DFT results

Compound & Symmetry & Theory & Remark & ΔH$_{f}$ [eV per atom] \\
\hline
NbPt$_{3}$ & I4/mmm, tetragonal & AM05 & doubtful: it includes the strain energy of another functional's geometry & -0.67 \\
Cu$_{4}$TiTeS$_{3}$ & Cm, monoclinic & HSE06 & - & -0.67 \\